First-principles data

Task: estimate the DFT (PBEsol) result for Br6 Ge1 K2 Sn1 [Pm].
Answer: volume 33.9 Å³/atom